ordered LaIn1.5Al0.5 in Fmmm
functional: r2SCAN
product of resistivity and electron mean free path along the least favourable axis: 25.8 ×10⁻¹⁶ Ω m²

La3P2Te in P-3m1
functional: r2SCAN+rVV10
imaginary part of the interband dielectric function at 3 eV: 7.6
imaginary part of the interband dielectric function at 5 eV: 8.0

SrRh2IrGa4 in R-3m
functional: r2SCAN
real part of the dielectric constant at a wavelength of 633 nm: 2.4
imaginary part of the dielectric constant at a wavelength of 633 nm: 18

K4Ag3Cl10 in I4/mmm
functional: r2SCAN+rVV10
imaginary part of the interband dielectric function at 3 eV: 0.28
imaginary part of the interband dielectric function at 5 eV: 0.03

KYCuBr5 in C2/c
functional: r2SCAN+rVV10 shifted to the HSE06 gap
principal index of refraction at λ = 589 nm with vibration direction 23° from c: 1.85
real part of the refractive index at 589 nm with the electric field 44° off the a axis: 1.90
nb(589 nm): 1.91

C10H10Cl2N2O4 in P2_1/c
functional: r2SCAN+rVV10
hole effective mass at 2° from the a axis: 4.6 m_0
hole eff. mass (b direction): 5.4 m_0
effective mass of holes at 2° to the ab-plane normal: 44 m_0

Ni7InP2 in I4/mmm
functional: r2SCAN
mean atomic volume: 12.0 Å^3/atom

Pd3Ag2 in R-3m
functional: r2SCAN
number of electrons in occupied 4d states per Pd atom: 9.3
palladium 4d band centre (filled states only, Fermi level at zero): -2.32 eV
number of electrons in occupied 4d states per Ag atom: 9.9
silver 4d band centre (filled states only, Fermi level at zero): -4.65 eV

ordered CaAu2Ga0.5Al1.5 in P-4m2
functional: r2SCAN
wavelength of the dip in reflectivity: 600 nm
R at the reflectance dip: 67 %

Mg6Cu7 in R-3m
functional: r2SCAN
mean atomic volume: 15.1 Å^3/atom

AgHg(BF4)F2 in P1
functional: HSE06
theoretical direct gap Eg^dir: 3.97 eV
theoretical Eg^SOC: 3.77 eV
theoretical spin-orbit-corrected direct band-gap energy: 3.87 eV

Rb2KPuCl6 in P21/c
functional: r2SCAN+rVV10
mean atomic volume: 32.7 Å^3/atom

Au4Sn in C2/m
functional: r2SCAN
real part of the dielectric constant at a wavelength of 633 nm: -21
imaginary part of the dielectric constant at a wavelength of 633 nm: 19

K2Hg2PtCl8 in C2/m
functional: r2SCAN with spin–orbit coupling
valence-band spin splitting: 0.00 meV
spin-splitting parameter α of the valence band: 0.00 eV Å
CB spin splitting: 0.00 meV
CB spin-splitting coefficient α: 0.00 eV Å

TaO2 in Pbca
functional: r2SCAN
bulk modulus divided by modulus of rigidity: 2.11
speed of longitudinal sound waves: 5.92 km s⁻¹
S-wave velocity VS: 3.19 km s⁻¹
average sound velocity: 3.56 km s⁻¹
θ_Debye: 468 K
minimum lattice thermal conductivity: 1.3 W/mK

Zr3NbRu2 in P4/mmm
functional: r2SCAN
mean atomic volume: 18.3 Å^3/atom